r²SCAN run on EuSeO3 (Pnma), 151Eu Mössbauer spectrum finished: isomer shift (IS) at the Eu site relative to EuF3 = -13.5 mm/s, Eu Mössbauer quadrupole coupling constant e²qQ = -11.61 mm/s, principal EFG component Vzz at the Eu site = -9.24 ×10²¹ V/m², asymmetry parameter η of the Eu EFG tensor = 0.26
r²SCAN run on WRh6Pt (C2/m) finished: average Bader volume per W atom = 12.8 Å³, average Bader volume per Rh atom = 14.0 Å³, average Bader volume per Pt atom = 16.2 Å³
r2SCAN+rVV10 run on SrErCuTe3 (Cmcm) finished: shortest Cu–Te bond length = 2.63 Å, shortest Er–Te bond length = 3.02 Å, shortest Sr–Te bond length = 3.33 Å
r2SCAN+rVV10 shifted to the HSE06 gap run on ZrBr3 (P63/mcm) finished: direct absorption onset at α = 10 μm⁻¹ = 1.03 eV, ideal PCE at 0.5 μm absorber thickness (direct transitions only) = 24.2 %
r²SCAN run on Ti2Ni2Ga (Immm) finished: worst-axis resistivity scaling figure of merit ρ0 × λ = 17.5 ×10⁻¹⁶ Ω m²
r²SCAN run on Sc2Ni (Fd-3m) finished: density of states at the Fermi level = 0.83 per eV per atom
r²SCAN run on La4Rh2Au5 (P2/m) finished: unscreened Drude plasma energy = 2.81 eV, lowest principal unscreened plasma frequency = 2.24 eV, lowest plasmon energy = 11.61 eV, solar absorptivity of the opaque material = 45 %, daylight transmission at 10 nm thickness = 29 %, spectral width of the hyperbolic regime = 0.00 eV
r²SCAN run on WRh4Ir2Pt2 (C2/m) finished: theoretical band gap = 0.00 eV
r²SCAN run on Y2Rh2Sn (Immm) finished: formation enthalpy = -0.90 eV atom⁻¹
r2SCAN+U run on La2MnVO6 (P2_1/c) finished: depth of the other spin channel's band edge below the valence band maximum = 2.11 eV, spin splitting between the conduction band edges = 0.81 eV
r2SCAN+rVV10 run on KBaSeBr (P4/mmm) finished: me* = 0.47 m_0
r²SCAN run on Na2LaInF8 (Pmmm) finished: conduction-band density-of-states effective mass = 0.76 m_0, effective density of states in the conduction band at room temperature = 1.7e+19 cm^-3, energy separation between the two lowest conduction bands = 1.55 eV, effective mass (holes) = 4.2 m_0, hole DOS effective mass = 12 m_0, valence band effective density of states Nv at room temperature = 1e+21 cm^-3